Computed values

amorphous InGaZnO4 (cooled at 270 K/ps), O atom (bonded to 2 In and 1 Ga; 3.26 Å from the defect) at an O vacancy holding one H (charge +1; as H on metal; the missing O was bonded to 2 In and 2 Zn; nearest metals Zn at 1.7 Å, Zn at 2.0 Å, In at 2.1 Å, In at 3.0 Å and In at 3.5 Å) by LAK on r2SCAN geometries (remark: such values missed their lab check; a learned potential made the glass) -> quadrupole coupling C_Q of ¹⁷O 4.35 MHz